Q: What does r2SCAN + T-matrix and Boltzmann transport give for the Te_C defect in 3C-SiC (q = +2, n_def = 1 × 10²⁰ cm⁻³, no scattering by free carriers) (remark: this method missed its lab check on dopants that give free carriers; the defect's scattering is probably a little low; may not be converged in the phonon mesh)?
A: The lattice thermal conductivity at 200 K is 226 W/(m K), the lattice thermal conductivity at 400 K is 147 W/(m K) and the lattice thermal conductivity at 600 K is 110 W/(m K).

Task: estimate the r²SCAN result for tetragonal PbTiO3 with a 180° domain wall parallel to (100) (under -1% biaxial strain in the plane normal to the polar axis) (remark: not checked against measurements; the cell's two walls may interact).
Answer: wall energy 332 mJ/m²

Task: estimate the optB88-vdW//rev-vdW-DF2 result for Rh(CH2CHCH2)* + O* -> Rh(CH2CHCH)* + OH* on Rh (211) (remark: this method puts whole depositions too far uphill).
Answer: reaction energy (each species adsorbed separately) -0.13 eV

Task: estimate the GGA-PBEsol result for randomly distributed substitutional Si on Ti sites in Ti (P63/mmc, hexagonal) (6.2 defects per 100 lattice sites).
Answer: density 4.74 g/cm³ and volume change from the perfect crystal with as many sites (uncertain by 0.5 points or more) -2.3 %

Q: What does GGA-PBEsol give for NiSrSi3 (I4mm, tetragonal) (structure optimized with r2SCAN)?
A: The ballistic conductance per area (across the (001) plane) is 0.350 ×10¹⁵ S/m², the ballistic conductance per area (across the (100) plane) is 0.545 ×10¹⁵ S/m², the ballistic conductance per area (across the (110) plane) is 0.558 ×10¹⁵ S/m², the ballistic conductance per area (across the (101) plane) is 0.531 ×10¹⁵ S/m² and the ballistic conductance per area (across the (111) plane) is 0.549 ×10¹⁵ S/m².

Task: estimate the PBE0-D3(BJ)/SMD//B3LYP-D4 with 12 explicit outer waters result for the aqueous complex-formation reaction Cu(CH2N5)(H2O)5⁺ + CH2N5⁻ = Cu(CH2N5)2(H2O)3⁰ + 2 H2O (ligand, in any protonation state: 5-aminotetrazolate) (remark: the same calculation in ωB97M-V/SMD missed its lab check; the method's mean absolute error on like measurements is 2.2 log units; a structure keeps a stray imaginary mode).
Answer: log10 of the binding constant at 25 °C 4.3

Q: What does ωB97X-D3(BJ) give for the transition state of the gas-phase abstraction MoH2Cp2 + CH3 → MoHCp2 + CH4 (doublet PES)?
A: The magnitude of the imaginary frequency is 235 cm-1, the total Hirshfeld charge on the first reactant's atoms is 0.01 e and the net spin population on the first reactant's atoms is 0.18.

Q: What does HSE give for V_O defect in the interface region of a-SiO2 on a-InGaZnO4, interface model 2 (0.5 Å into the amorphous SiO2 from interface 2, total charge +1, reaction: H in the O vacancy → the vacancy + H on a nearby anion) (remark: one path at one site in one model; the products have a lower arrangement; the end differs between HSE06 and r2SCAN; not checked against measurements)?
A: The reverse barrier is 0.85 eV and the reaction energy (final less initial state) is 1.84 eV.